crystal, symmetry, theory, magnitude of the mean linear thermal expansion coefficient from 300 to 1200 K [ppm/°C]
bismuth titanium oxide (Bi2TiO5), "Cmc2_1, no. 36", PET-MAD corrected by r²SCAN, 11.61